First-principles data

Formula  System  Method  Remark  Result
amorphous oxide with a metal composition of In:Ga:Zn = 1:3:6  Zn atom (bonded to 4 O; 3.89 Å from the defect) at interstitial H (charge -1; as H on metal; nearest metals Zn at 1.7 Å, Zn at 1.8 Å, Zn at 1.9 Å, Zn at 2.4 Å and Ga at 3.1 Å)  r²SCAN  not checked against measurements; a learned potential made the glass; usually not the lowest form at this charge; includes a lasting rearrangement of the glass; without the cell's charged background, about 0.2 eV higher per unit of positive charge; with the core hole its sign may differ  ΔE_B(Zn 1s, initial state) with respect to the pristine-film Zn average 0.10 eV; Zn 1s binding energy shift without final-state effects, relative to the same atom in the absence of the defect -0.03 eV
amorphous In-Zn mixed oxide with a molar In-to-Zn ratio of 2:1  Zn atom (neighbours O at 1.90, 2.03 and 2.06 Å; H at 1.70 Å; nearest metal Zn at 2.83 Å; 1.7 Å from the defect) at two interstitial H from a split H2 (charge 0; as one H on metal and a hydroxyl; the metals nearest to either H are Zn at 1.7 Å, In at 2.1 Å, In at 2.6 Å, In at 2.8 Å and In at 2.9 Å)  r²SCAN  not checked against measurements; a learned potential made the glass; with the core hole its sign may differ  ΔE_B(Zn 1s, initial state) with respect to the pristine-film Zn average 0.50 eV; Zn 1s binding energy shift without final-state effects, relative to the same atom in the absence of the defect 0.09 eV
amorphous oxide with a metal composition of In:Ga:Zn = 4:1:1  Zn atom (bonded to 5 O; to 6 O without the defect; 3.91 Å from the defect) at an O vacancy (charge +2; the missing O was bonded to 4 In; nearest metals In at 2.0 Å, In at 2.3 Å, In at 2.5 Å, In at 2.6 Å and In at 3.1 Å)  r²SCAN  not checked against measurements; a learned potential made the glass; includes a lasting rearrangement of the glass; without the cell's charged background, about 0.2 eV higher per unit of positive charge; with the core hole its sign may differ  ΔE_B(Zn 1s, initial state) with respect to the pristine-film Zn average -0.16 eV; Zn 1s binding energy shift without final-state effects, relative to the same atom in the absence of the defect 0.13 eV
amorphous Ga-Zn mixed oxide with a molar Ga-to-Zn ratio of 1:2  Zn atom (bonded to 4 O; 2.58 Å from the defect) at interstitial H (charge -1; as H on metal; nearest metals Zn at 1.7 Å, Zn at 1.8 Å, Zn at 1.9 Å, Zn at 2.6 Å and Zn at 3.3 Å)  r²SCAN  not checked against measurements; a learned potential made the glass; usually not the lowest form at this charge; without the cell's charged background, about 0.2 eV higher per unit of positive charge; with the core hole its sign may differ  ΔE_B(Zn 1s, initial state) with respect to the pristine-film Zn average 0.07 eV; Zn 1s binding energy shift without final-state effects, relative to the same atom in the absence of the defect -0.06 eV
amorphous In-Zn oxide (In:Zn = 1:3)  Zn atom (bonded to 4 O; 2.83 Å from the defect) at an O vacancy (charge 0; the missing O was bonded to 2 In and 1 Zn; nearest metals In at 2.0 Å, In at 2.1 Å, Zn at 2.6 Å, Zn at 2.8 Å and Zn at 3.4 Å)  r²SCAN  not checked against measurements; a learned potential made the glass; it may ionize in a larger cell; with the core hole its sign may differ  ΔE_B(Zn 1s, initial state) with respect to the pristine-film Zn average 0.34 eV; Zn 1s binding energy shift without final-state effects, relative to the same atom in the absence of the defect 0.19 eV
amorphous In-Zn mixed oxide with a molar In-to-Zn ratio of 1:2  Zn atom (neighbours O at 1.94, 1.97 and 2.02 Å; H at 1.68 Å; nearest metal Zn at 2.94 Å; 1.68 Å from the defect) at an O vacancy holding one H (charge +1; as H on metal; the missing O was bonded to 2 In and 2 Zn; nearest metals Zn at 1.9 Å, In at 2.3 Å, Zn at 2.6 Å, In at 2.7 Å and Zn at 3.1 Å)  r²SCAN  not checked against measurements; a learned potential made the glass; without the cell's charged background, about 0.2 eV higher per unit of positive charge; with the core hole its sign may differ  ΔE_B(Zn 1s, initial state) with respect to the pristine-film Zn average 0.77 eV; Zn 1s binding energy shift without final-state effects, relative to the same atom in the absence of the defect 0.66 eV
amorphous In-Ga-Zn oxide (In:Ga:Zn = 2:1:2)  Zn atom (bonded to 4 O; 2.87 Å from the defect) at interstitial H (charge -1; as H on metal; nearest metals In at 1.8 Å, In at 2.2 Å, Ga at 2.7 Å, Zn at 2.8 Å and Ga at 2.9 Å)  r²SCAN  not checked against measurements; a learned potential made the glass; usually not the lowest form at this charge; without the cell's charged background, about 0.2 eV higher per unit of positive charge; with the core hole its sign may differ  ΔE_B(Zn 1s, initial state) with respect to the pristine-film Zn average -0.02 eV; Zn 1s binding energy shift without final-state effects, relative to the same atom in the absence of the defect -0.24 eV
amorphous Ga-Zn mixed oxide with a molar Ga-to-Zn ratio of 1:5  Zn atom (bonded to 4 O; 3.14 Å from the defect) at an O vacancy with one H 2.3 Å away (charge -1; as H on metal; the missing O was bonded to 1 Ga and 3 Zn; the metals nearest to the vacant site are Zn at 1.3 Å, Ga at 1.5 Å, Zn at 2.0 Å, Zn at 2.4 Å and Zn at 3.5 Å)  r²SCAN  not checked against measurements; a learned potential made the glass; metals trap two of the electrons, and in HSE06 such forms are almost never as stable as charge +1; without the cell's charged background, about 0.2 eV higher per unit of positive charge; with the core hole its sign may differ  ΔE_B(Zn 1s, initial state) with respect to the pristine-film Zn average 0.17 eV; Zn 1s binding energy shift without final-state effects, relative to the same atom in the absence of the defect 0.12 eV
amorphous In-Zn mixed oxide with a molar In-to-Zn ratio of 1:1  Zn atom (bonded to 4 O; 3.65 Å from the defect) (the higher in shift of 2 such) at an O vacancy (charge 0; the missing O was bonded to 1 In and 2 Zn; nearest metals Zn at 1.4 Å, Zn at 1.7 Å, In at 1.9 Å, Zn at 3.4 Å and Zn at 3.5 Å)  r²SCAN  not checked against measurements; a learned potential made the glass; with the core hole its sign may differ  ΔE_B(Zn 1s, initial state) with respect to the pristine-film Zn average 0.26 eV; Zn 1s binding energy shift without final-state effects, relative to the same atom in the absence of the defect -0.08 eV
amorphous In-Zn mixed oxide with a molar In-to-Zn ratio of 5:1  Zn atom (bonded to 4 O; 3.63 Å from the defect) at interstitial H (charge -1; as H on metal; nearest metals In at 1.8 Å, In at 1.9 Å, In at 3.0 Å, In at 3.5 Å and Zn at 3.6 Å)  r²SCAN  not checked against measurements; a learned potential made the glass; usually not the lowest form at this charge; without the cell's charged background, about 0.2 eV higher per unit of positive charge; with the core hole its sign may differ  ΔE_B(Zn 1s, initial state) with respect to the pristine-film Zn average -0.43 eV; Zn 1s binding energy shift without final-state effects, relative to the same atom in the absence of the defect -0.10 eV
amorphous In-Ga-Zn oxide (In:Ga:Zn = 5:1:6)  Zn atom (bonded to 5 O; 3.93 Å from the defect) at interstitial H (charge -1; as a hydroxyl; nearest metals Zn at 2.6 Å, In at 2.7 Å, Ga at 2.8 Å, Zn at 2.8 Å and In at 2.8 Å)  r²SCAN  not checked against measurements; a learned potential made the glass; it may ionize in a larger cell; metals trap two of the electrons, and in HSE06 such forms are almost never as stable as charge +1; without the cell's charged background, about 0.2 eV higher per unit of positive charge; with the core hole its sign may differ  ΔE_B(Zn 1s, initial state) with respect to the pristine-film Zn average -0.62 eV; Zn 1s binding energy shift without final-state effects, relative to the same atom in the absence of the defect 0.06 eV
amorphous Ga-Zn mixed oxide with a molar Ga-to-Zn ratio of 5:1  Zn atom (bonded to 4 O; 3.60 Å from the defect) at interstitial H (charge -1; as H on metal; nearest metals Ga at 1.5 Å, Zn at 2.2 Å, Ga at 2.7 Å, Ga at 3.0 Å and Ga at 3.3 Å)  r²SCAN  not checked against measurements; a learned potential made the glass; usually not the lowest form at this charge; includes a lasting rearrangement of the glass; without the cell's charged background, about 0.2 eV higher per unit of positive charge; with the core hole its sign may differ  ΔE_B(Zn 1s, initial state) with respect to the pristine-film Zn average -0.57 eV; Zn 1s binding energy shift without final-state effects, relative to the same atom in the absence of the defect -0.08 eV
amorphous oxide with a metal composition of In:Ga:Zn = 1:2:1  Zn atom (bonded to 4 O; 3.10 Å from the defect) at an O vacancy holding two H (charge +2; as one H on metal and a hydroxyl; the missing O was bonded to 2 In, 1 Ga and 1 Zn; nearest metals Zn at 2.0 Å, In at 2.2 Å, In at 2.3 Å, Ga at 2.5 Å and In at 3.4 Å)  r²SCAN  not checked against measurements; a learned potential made the glass; without the cell's charged background, about 0.2 eV higher per unit of positive charge; with the core hole its sign may differ  ΔE_B(Zn 1s, initial state) with respect to the pristine-film Zn average -0.09 eV; Zn 1s binding energy shift without final-state effects, relative to the same atom in the absence of the defect 0.14 eV
amorphous InGaZnO4 of low density (5.53 g/cm³)  Zn atom (bonded to 4 O; 3.95 Å from the defect) at interstitial H (charge +1; as a hydroxyl; nearest metals Ga at 2.3 Å, Zn at 2.3 Å, Zn at 2.7 Å, Ga at 2.8 Å and In at 3.0 Å)  r²SCAN  not checked against measurements; a learned potential made the glass; without the cell's charged background, about 0.2 eV higher per unit of positive charge; with the core hole its sign may differ  ΔE_B(Zn 1s, initial state) with respect to the pristine-film Zn average -0.20 eV; Zn 1s binding energy shift without final-state effects, relative to the same atom in the absence of the defect -0.38 eV
amorphous In-Ga-Zn oxide (In:Ga:Zn = 1:1:4)  Zn atom (bonded to 4 O; to 5 O without the defect; 2.23 Å from the defect) at an O vacancy (charge +2; the missing O was bonded to 2 In and 2 Zn; nearest metals Zn at 2.2 Å, Zn at 2.2 Å, Ga at 2.7 Å, In at 2.8 Å and In at 2.9 Å)  r²SCAN  not checked against measurements; a learned potential made the glass; without the cell's charged background, about 0.2 eV higher per unit of positive charge; with the core hole its sign may differ  ΔE_B(Zn 1s, initial state) with respect to the pristine-film Zn average 0.04 eV; Zn 1s binding energy shift without final-state effects, relative to the same atom in the absence of the defect -0.14 eV
amorphous oxide with a metal composition of In:Ga:Zn = 3:1:2  Zn atom (bonded to 4 O; 2.64 Å from the defect) at interstitial H (charge -1; as a hydroxyl; nearest metals Zn at 2.6 Å, In at 2.8 Å, Ga at 2.8 Å, In at 2.8 Å and Zn at 2.9 Å)  r²SCAN  not checked against measurements; a learned potential made the glass; it may ionize in a larger cell; metals trap two of the electrons, and in HSE06 such forms are almost never as stable as charge +1; without the cell's charged background, about 0.2 eV higher per unit of positive charge; with the core hole its sign may differ  ΔE_B(Zn 1s, initial state) with respect to the pristine-film Zn average 0.37 eV; Zn 1s binding energy shift without final-state effects, relative to the same atom in the absence of the defect 0.02 eV
amorphous Ga-Zn mixed oxide with a molar Ga-to-Zn ratio of 2:1  Zn atom (with a share of the trapped electrons; neighbours O at 1.95, 1.96 and 2.04 Å; nearest metal Ga at 2.33 Å; 3.9 Å from the defect) at interstitial H (charge -1; as a hydroxyl; nearest metals Zn at 2.3 Å, Ga at 2.4 Å, Zn at 2.9 Å, Ga at 2.9 Å and Ga at 3.1 Å)  r²SCAN  not checked against measurements; a learned potential made the glass; metals trap two of the electrons; includes a lasting rearrangement of the glass; without the cell's charged background, about 0.2 eV higher per unit of positive charge; with the core hole its sign may differ  ΔE_B(Zn 1s, initial state) with respect to the pristine-film Zn average -0.08 eV; Zn 1s binding energy shift without final-state effects, relative to the same atom in the absence of the defect 0.20 eV
amorphous Ga-Zn mixed oxide with a molar Ga-to-Zn ratio of 1:1  Zn atom (neighbours O at 1.91, 2.01, 2.10 and 2.11 Å; nearest metal Ga at 3.14 Å), defect-free, quenched sample 6  r²SCAN  not checked against measurements; a learned potential made the glass  ΔE_B(Zn 1s, initial state) with respect to the pristine-film Zn average 0.25 eV
amorphous oxide with a metal composition of In:Ga:Zn = 2:1:1  Zn atom (bonded to 6 O; 3.72 Å from the defect) at an O vacancy with one H 2.2 Å away (charge -1; as H on metal; the missing O was bonded to 1 In and 2 Ga; the metals nearest to the vacant site are Ga at 1.0 Å, Ga at 1.8 Å, In at 2.7 Å, In at 3.0 Å and Zn at 3.4 Å)  r²SCAN  not checked against measurements; a learned potential made the glass; metals trap two of the electrons, and in HSE06 such forms are almost never as stable as charge +1; without the cell's charged background, about 0.2 eV higher per unit of positive charge; with the core hole its sign may differ  ΔE_B(Zn 1s, initial state) with respect to the pristine-film Zn average -0.23 eV; Zn 1s binding energy shift without final-state effects, relative to the same atom in the absence of the defect 0.15 eV
amorphous oxide with a metal composition of In:Ga:Zn = 1:3:2  Zn atom (bonded to 5 O; to 4 O without the defect; 3.26 Å from the defect) at interstitial H (charge -1; as H on metal; nearest metals In at 1.8 Å, In at 2.3 Å, Ga at 2.4 Å, Ga at 2.7 Å and Ga at 3.1 Å)  r²SCAN  not checked against measurements; a learned potential made the glass; usually not the lowest form at this charge; includes a lasting rearrangement of the glass; without the cell's charged background, about 0.2 eV higher per unit of positive charge; with the core hole its sign may differ  ΔE_B(Zn 1s, initial state) with respect to the pristine-film Zn average 0.14 eV; Zn 1s binding energy shift without final-state effects, relative to the same atom in the absence of the defect -0.17 eV
amorphous oxide with a metal composition of In:Ga:Zn = 1:1:2  Zn atom (bonded to 4 O; 3.36 Å from the defect) at an O vacancy holding two H (charge 0; as two H on metals; the missing O was bonded to 2 In and 2 Zn; nearest metals Zn at 1.8 Å, In at 2.2 Å, In at 2.4 Å, Zn at 2.6 Å and Ga at 3.3 Å)  r²SCAN  not checked against measurements; a learned potential made the glass; with the core hole its sign may differ  ΔE_B(Zn 1s, initial state) with respect to the pristine-film Zn average 0.21 eV; Zn 1s binding energy shift without final-state effects, relative to the same atom in the absence of the defect 0.03 eV
amorphous In-Ga-Zn oxide (In:Ga:Zn = 10:1:1)  Zn atom (bonded to 3 O; to 4 O without the defect; 2.74 Å from the defect) at an O vacancy holding one H (charge +1; as H on metal; the missing O was bonded to 3 In and 1 Zn; nearest metals In at 2.2 Å, In at 2.3 Å, Zn at 2.7 Å, In at 2.7 Å and Zn at 3.6 Å)  r²SCAN  not checked against measurements; a learned potential made the glass; without the cell's charged background, about 0.2 eV higher per unit of positive charge; with the core hole its sign may differ  ΔE_B(Zn 1s, initial state) with respect to the pristine-film Zn average 0.70 eV; Zn 1s binding energy shift without final-state effects, relative to the same atom in the absence of the defect 0.76 eV
amorphous In-Zn mixed oxide with a molar In-to-Zn ratio of 1:5  Zn atom (bonded to 4 O; 1.73 Å from the defect) at an O vacancy (charge +2; the missing O was bonded to 1 In and 3 Zn; nearest metals Zn at 1.7 Å, Zn at 1.9 Å, Zn at 2.5 Å, In at 2.7 Å and Zn at 3.3 Å)  r²SCAN  not checked against measurements; a learned potential made the glass; includes a lasting rearrangement of the glass; without the cell's charged background, about 0.2 eV higher per unit of positive charge; with the core hole its sign may differ  ΔE_B(Zn 1s, initial state) with respect to the pristine-film Zn average -0.02 eV; Zn 1s binding energy shift without final-state effects, relative to the same atom in the absence of the defect 0.22 eV